We ran ωB97M-V with measured sublimation enthalpies and rev-vdW-DF2's formation energy of the solid on the reaction Co(tmeda)Cl2(g) + 3 SiH2I2(g) → CoSi2(s) + tmeda(g) + SiCl2(g) + 3 H2(g) + 3 I2(g) (tmeda: tetramethylethylenediamine) (remark: this method missed its lab check) and found that its enthalpy of reaction at 298 K is 3.86 eV.